Computed values

Calculations on one impact of a neutral 50 eV Ar atom on rearranged form of amorphous SiO2 with F (incident along the normal, on a line that passes 0.81 Å from F at the top and 1.47 Å from Si 1.3 Å below the top, slab at 0 K) with RPBE on r2SCAN geometries (remark: not checked against measurements; a longer run might end differently; one trajectory, not a mean; a learned potential made the glass) yield a lasting energy change of the relaxed slab holding the Ar and whatever left it, at rest, relative to the untouched slab and the free projectile of 2.54 eV.
Calculations on an H atom (of a hydroxyl; nearest O at 0.988 and 1.88 Å; its O has In at 2.23 Å (which has 5 O), In at 2.23 Å (5 O), In at 2.27 Å (6 O)) at interstitial H (charge +1; as a hydroxyl; nearest metals In at 2.6 Å, In at 2.8 Å, In at 2.9 Å, In at 2.9 Å and In at 3.1 Å) in amorphous In-Zn mixed oxide with a molar In-to-Zn ratio of 5:1 with r²SCAN (remark: such values missed their lab check, which had only other elements; a learned potential made the glass) yield a ²H NMR quadrupolar coupling parameter C_Q of 0.227 MHz and an asymmetry parameter η of the electric field gradient tensor of 0.02.
Calculations on gaseous Ga(NHMe)3 (name: tris(methylamido)gallium) with binary-encounter-Bethe (BEB) theory on G0W0 levels//ωB97X-D3(BJ) (remark: this method missed its lab check) yield a maximum total ionisation cross section by electron impact of 20.4 Å².
Calculations on Pt at an interstitial site in GaAs (gallium(III) arsenide) (charge +1, spin 1/2, about C1 symmetry, nucleus: Ga with 3 As at 2.40 to 2.57 Å and 1 Pt at 2.43 Å, 3.0 Å from the atom with the most spin) with r2SCAN on HSE06 geometries yield a spin density integrated over the atom's Voronoi cell of 0.017 electrons.
With r²SCAN, we obtain for substitutional Be next to H at an interstitial site in C (carbon) (space group Fd-3m) (charge 0, Cs symmetry, atom: the defect's H, with 1 C and 1 Be as neighbours) (remark: may depend on the cell's size and k-points) an on-site force constant along the stiffest axis (all other atoms fixed) of 29.7 eV/Å², an on-site force constant along the intermediate principal axis (all other atoms fixed) of 15.4 eV/Å², a self-force constant along the softest principal axis with the rest of the lattice frozen of 2.79 eV/Å² and a harmonic ZPE(H) − ZPE(D) of 100 meV.
Calculations on Te on Si's site next to interstitial O in diamond cubic Si (space group Fd-3m) (net spin 0 μB at charge +2 and 1 μB at charge +1) with HSE06 yield a (+/2+) level relative to the valence band maximum of 0.77 eV and a (+/2+) level's depth below the conduction band minimum of 0.37 eV.
Calculations on platinum cluster (n = 5) on a bare NiAl(110) substrate (most stable configuration found, no reaction with the surface) with RPBE (remark: the same calculation in r2SCAN+rVV10 missed its lab check; a larger cell may hold a lower, longer shape; rests on an intact structure that is metastable against reacting with the surface) yield a cluster binding energy per atom vs. separated adatoms on the surface (positive = bound) of 0.14 eV, a detachment energy of one atom to an isolated adatom of 0.16 eV, a formation energy per atom with respect to bulk metal of -0.03 eV, an E_bind per atom, free-atom reference (positive = stable) of 4.86 eV and an energy required to break up into separate 3- and 2-atom clusters on the surface of 0.22 eV.
Calculations on an isolated 1.28 nm thick (100) slab of NiSi (nickel monosilicide) (space group Pnma) (20 atomic layers thick, terminated on each side by Si 0.87 Å above the next Ni plane before relaxation, ordered top-side F adsorption at 5.4×10¹⁴ atoms/cm²) with RPBE on rescaled r2SCAN geometries (remark: this method missed its lab check on elements' work functions) yield an electron work function W, mean of the top and bottom sides of 5.25 eV.
Calculations on a Ti atom occupying a Hf lattice site next to H at an interstitial site in monoclinic hafnia (spin magnetic moments of 0 and 1 μB in charge states -1 and -2, respectively, metastable in charge state -2) with HSE06 (remark: one charge is never the lowest (negative U); the pair isn't bound at some charges; such values missed their lab check) yield a relaxation energy in charge state -1, from the equilibrium geometry of charge state -2 of 1.20 eV, a Huang–Rhys factor on the q = -1 potential energy surface, starting from the q = -2 structure of 29, an effective phonon energy ħΩ in charge state -1, along the -1/-2 configuration coordinate of 36 meV, a relaxation energy in charge state -2, from the equilibrium geometry of charge state -1 of 1.21 eV, a Huang–Rhys factor on the q = -2 potential energy surface, starting from the q = -1 structure of 27 and an effective phonon energy ħΩ in charge state -2, along the -1/-2 configuration coordinate of 39 meV.
With r2SCAN+rVV10, we obtain for the reaction Si-CH3 + CH3OH → Si-OCH3 + CH4 of one molecule with one Si-CH3 bond in porous carbon-doped oxide (SiCOH) with a methyl-to-silicon ratio of 2:3 (Si27C18O45H54 supercell) (pre-reaction complex at one representative 1.84 Å Si–C bond, attacked Si coordinated by 3 O and 1 C, leaving C by 3 H and 1 Si at 109°, 111° and 112° to that bond) (remark: the glass is a bond-switching model) a distance between the attacked Si and the leaving C of 1.84 angstrom, a distance between the attacked Si and the O of the molecule of 3.57 angstrom, a separation of the migrating hydrogen from the molecule-derived oxygen of 0.97 angstrom and a distance d(C–H) between the leaving and transferred atoms of 3.27 angstrom.
With PW6B95-D3(BJ)//ωB97X-D3(BJ), we obtain for the vapor-phase protolysis Si(CH3)3(N(CH3)2) + CH3SH -> Si(CH3)3(SCH3) + HN(CH3)2 (remark: the same calculation in ωB97M-V missed its lab check on activation energies; part of the path wasn't followed, so the barrier may be higher) an activation enthalpy ΔH‡ at 298 K for the singlet pathway from isolated reactants of 78.7 kJ/mol.
Calculations on Tc on Al's site in α-Al2O3 (space group R-3c) (charge +3, spin 1/2, about C1 symmetry, nucleus: Al with 6 O at 1.84 to 1.95 Å, 3.35 Å from the atom with the most spin) with r2SCAN on HSE06 geometries (remark: the isotropic part lacks core polarization) yield an isotropic hyperfine parameter a for ²⁷Al of 9.94 MHz and an axial part b of the aluminum-27 hyperfine interaction (A∥ = A_iso + 2b) of 1.59 MHz.
Calculations on Cl diffusing interstitially in Ti2CN (space group I41/amd) (at rest Cl takes a site of C and pushes that atom out, at the highest saddle for diffusion in three dimensions, Cl next to 2 N and 4 Ti and 2 C, host N displaced off the lattice sites) with r²SCAN (remark: rough, from a coarse k-mesh) yield a relaxation volume ΔV_rel of 24.7 Å³.
With r2SCAN+rVV10, we obtain for a neutral N atom on Sb's site in clean InSb(110) surface (in-plane supercell area 1.80 nm²) an average N–host bond length in the topmost atomic layer of 2.12 angstrom, a bond length averaged over all bonds from a second-atomic-layer N atom to the host lattice of 2.24 angstrom, an avg. N-host bond length (N in atomic layer 3) of 2.26 angstrom, a fourth-layer mean N–host bond length of 2.26 angstrom and a mean bond length ⟨d(N–host)⟩ for N at a site in the 6th atomic layer of 2.26 angstrom.
With r²SCAN, we obtain for an O atom (bonded to 4 Zn; 3.05 Å from the defect) at an O vacancy (charge 0; the missing O was bonded to 2 In and 2 Zn; nearest metals In at 1.8 Å, Zn at 1.8 Å, Zn at 2.5 Å, In at 2.7 Å and Zn at 3.1 Å) in amorphous In-Zn oxide (In:Zn = 1:2) (remark: such values missed their lab check; a learned potential made the glass) a ¹⁷O quadrupole coupling constant (C_Q) of -3.82 MHz and an asymmetry parameter η of the electric field gradient tensor of 0.84.
With r²SCAN, we obtain for an Al atom occupying a Ga lattice site next to a Li atom occupying a Ga lattice site in GaN (gallium(III) nitride) (charge -2, atom: Li with 4 N at 2.03 to 2.05 Å, part of the defect) a ground-state Bader charge of Li of 0.84 e.